| Crystal | System | Theory | Remark | Result |
|---|---|---|---|---|
| pristine (110) facet of Ta | ordered monolayer of the amine C6H7N (R-NH2 → RNH2*, R = phenyl) | BEEF-vdW on rev-vdW-DF2 geometries | this kind of calculation missed its lab check; at one density or more, not every molecule is bonded to the surface; at one density or more, a ring has leant over, and binds through its carbons | packing density with the lowest energy per molecule among 3.72, 4.35 and 5.21 4.35 molecules/nm² |
| bare TiN(100) surface | ordered monolayer of the thiol C8H18S (R-SH → RS* + ½ H2, R = octyl) | rev-vdW-DF2 | this kind of calculation missed its lab check | packing density with the lowest energy per molecule among 3.2, 3.74 and 4.48 3.20 molecules/nm² |
| bare (1-102)-oriented α-Al2O3 substrate | ordered monolayer of the amine C6H7N (R-NH2 → RNH2*, R = phenyl) | optB88-vdW on rev-vdW-DF2 geometries | this kind of calculation missed its lab check | preferred areal density based on per-molecule energy (2.74 versus 4.11) 2.74 molecules/nm² |
| pristine (111) facet of Ni | ordered monolayer of the carboxylic acid C9H18O2 (R-COOH → RCOO* + ½ H2, R = octyl) | BEEF-vdW on rev-vdW-DF2 geometries | this kind of calculation missed its lab check | packing density with the lowest energy per molecule among 3.85, 4.81 and 5.5 3.85 molecules/nm² |
| bare AlN(10-10) surface | ordered monolayer of the amine C10H6F17N (R-NH2 → RNH2*, R = 1H,1H,2H,2H-perfluorodecyl) | BEEF-vdW on rev-vdW-DF2 geometries | this kind of calculation missed its lab check; at one density or more, protons moved, so the layer isn't quite the equation's product | packing density with the lowest energy per molecule among 2.16, 2.59 and 3.24 3.24 molecules/nm² |
| bare Ir(111) | ordered monolayer of the thiol C10H5F17S (R-SH → RS* + ½ H2, R = 1H,1H,2H,2H-perfluorodecyl) | optB88-vdW on rev-vdW-DF2 geometries | this kind of calculation missed its lab check | packing density with the lowest energy per molecule among 2.24, 2.62 and 3.14 2.62 molecules/nm² |
| hydroxylated monoclinic ZrO2(-111), with 4.5 bridging OH per nm² | ordered monolayer of the silanetriol C4H12O3Si (O-H* + R-Si(OH)3 → O-Si(OH)2R* + H2O, R = butyl) | r2SCAN+rVV10 on rev-vdW-DF2 geometries | this kind of calculation missed its lab check; the silanes aren't cross-linked; at one density or more, includes a rearrangement of the surface; at one density or more, protons moved, so the layer isn't quite the equation's product | preferred areal density based on per-molecule energy (2.25 versus 4.51) 2.25 molecules/nm² |
| bare Cu2O(111) surface | ordered monolayer of the carboxylic acid C12H25NO2 (R-COOH → RCOO* + H*, R = 11-aminoundecyl, H* on a surface anion) | optB88-vdW on rev-vdW-DF2 geometries | this kind of calculation missed its lab check; a non-stoichiometric surface may be more stable; at one density or more, not every molecule is bonded to the surface; at one density or more, protons moved, so the layer isn't quite the equation's product; at one density or more, includes a rearrangement of the surface | preferred areal density based on per-molecule energy (3.23 versus 4.84) 3.23 molecules/nm² |